r2SCAN+rVV10 predicts that the reaction Si-H* + BCl3 → Si-BCl2* + HCl (ligand exchange on a hydrogen-ended surface) on (2×1)-reconstructed Si$_{0.5}$Ge$_{0.5}$(100) surface with each dimer atom capped by a single hydrogen atom (periodic surface cell, 1.22 nm²) (remark: one random arrangement of the alloy) has a B-Si internuclear distance across the new bond in the optimized product structure of 2.00 Å.

RPBE//rev-vdW-DF2 gives the dissociation of adsorbed CH$_{3}$CH$_{2}$CH$_{2}$ into adsorbed CH$_{3}$CHCH$_{2}$ and H on W(110) (remark: not checked against measurements) a ΔE of reaction with adsorbates at infinite separation of -0.50 eV.

rev-vdW-DF2//r2SCAN+rVV10 predicts that tetrakis(dimethylamido)hafnium adsorbed on a full inhibitor layer of butanethiol (bound by BuSH → C4H9S* + ½ H2; 6.1 per nm²) on bare (0001) face of cobalt (simulation cell cross-section 1.47 nm²) (remark: not checked against measurements) has an adsorption energy of the intact molecule, negative when bound of -0.43 eV.

RPBE on rescaled r2SCAN geometries predicts that a free-standing 1.01 nm diameter [100] nanowire of Mo (space group Im-3m) (16 atoms per repeat) has a DOS at E$_{F}$ of 1.14 states/(eV atom).

HSE gives a peroxide O-O bond arising from self-trapping of holes (net charge +2) in amorphous In-Ga-Zn-O with [In]:[Ga]:[Zn] = 1:3:2 (on atoms within a few Å of an O site at the top of the valence band, originally bonded to Zn at 1.93 Å, Zn at 2.07 Å, In at 2.09 Å, Zn at 2.14 Å) (remark: a learned potential made the glass; not checked against measurements, and a related check on crystals missed; one site in one model) a (0/+2) charge transition level below the CBM of 2.20 eV and a (0/+2) charge transition level above the VBM of 0.74 eV.

transition-state theory with Eckart tunneling on PW6B95-D3(BJ)//ωB97X-D3(BJ) gives the gas-phase abstraction MoOCl4 + H → MoOCl3 + HCl (remark: not checked against measurements) a log10(k$_{∞}$/cm³ molecule⁻¹ s⁻¹) at 100 °C of -9.7, a log10(k$_{∞}$/cm³ molecule⁻¹ s⁻¹) at 200 °C of -9.7, a log10(k$_{∞}$/cm³ molecule⁻¹ s⁻¹) at 300 °C of -9.7 and a log10(k$_{∞}$/cm³ molecule⁻¹ s⁻¹) at 400 °C of -9.7.

ωB97X-D3(BJ) predicts that the gas-phase reaction HfCpCl3 + Si(NH2)(OSiH3)3 → Hf(NHSi(OSiH3)3)Cl3 + CpH (second reactant: a molecular model of an amino group on oxide; surface modeled: silicon oxynitride) (remark: the new group bends back onto the metal, which a surface may not allow) has a ΔS of reaction at 1 bar and 298 K of -38.0 J/(mol K) and a ZPE contribution to the enthalpy of reaction of -2.9 kJ/mol.

RPBE on r2SCAN geometries predicts that the recoil ejection of Cl from the surface of Si(100)-(2×1), with one H on each dimer atom, then modified (H replaced by Cl: 5.1 per nm²) (kick along the outward normal to the Cl atom, which has 1 Cl-Si bond to the surface and is outermost, 1.18 nm² cell at 0 K) (remark: the same calculation in r2SCAN missed its lab check on differences between elements' cohesive energies) has a neutral Cl removal energy at frozen geometry of 3.82 eV.